Calculated properties

When the dissociation of adsorbed BCl₃ into adsorbed BCl₂ and Cl on Rh(111) is calculated with harmonic transition-state theory on rev-vdW-DF2 (remark: this method missed its lab check on barriers), the log10 of the forward rate constant in s⁻¹ (200 °C) is 12.2, the log10 of the forward rate constant in s⁻¹ (300 °C) is 12.3, the log10 of the forward rate constant in s⁻¹ (400 °C) is 12.4, the log10 of the backward rate constant in s⁻¹ (300 °C, per site at unit coverages) is 5.2 and the log10 of the reaction probability per collision from the gas (300 °C) is 0.0.
When the transfer of one H atom from adsorbed SiH₂N(C(CH₃)(NCH(CH₃)₂))(CH(CH₃)₂) to the Ni-terminated δ-Ni₂Si(100) surface (cell axes b < a < c) to leave adsorbed SiHN(C(CH₃)(NCH(CH₃)₂))(CH(CH₃)₂) is calculated with harmonic transition-state theory on optB88-vdW//rev-vdW-DF2 (remark: the same calculation in rev-vdW-DF2 missed its lab check on barriers), the log10 of the forward rate constant in s⁻¹ (200 °C) is 9.8, the log10 of the forward rate constant in s⁻¹ (300 °C) is 10.4, the log10 of the forward rate constant in s⁻¹ (400 °C) is 10.8 and the log10 of the backward rate constant in s⁻¹ (300 °C, per site at unit coverages) is 11.6.
When the reaction Ni(CH2CHCH)(Cp)* → Ni(Cp)* + CH2CHCH* on Si-terminated NiSi2(111) is calculated with harmonic transition-state theory on r2SCAN+rVV10//rev-vdW-DF2 (remark: the same calculation in rev-vdW-DF2 missed its lab check on barriers; DFT didn't follow the whole path), the log10 of the forward rate constant in s⁻¹ (200 °C) is 10.6, the log10 of the forward rate constant in s⁻¹ (300 °C) is 11.0, the log10 of the forward rate constant in s⁻¹ (400 °C) is 11.3 and the log10 of the backward rate constant in s⁻¹ (300 °C, per site at unit coverages) is 5.3.
When the reaction CH2C(O)NC* → CH2CO* + CN* on Ni(111) is calculated with harmonic transition-state theory on optB88-vdW//rev-vdW-DF2 (remark: the same calculation in rev-vdW-DF2 missed its lab check on barriers), the log10 of the forward rate constant in s⁻¹ (200 °C) is 8.6, the log10 of the forward rate constant in s⁻¹ (300 °C) is 9.6, the log10 of the forward rate constant in s⁻¹ (400 °C) is 10.3 and the log10 of the backward rate constant in s⁻¹ (300 °C, per site at unit coverages) is 7.8.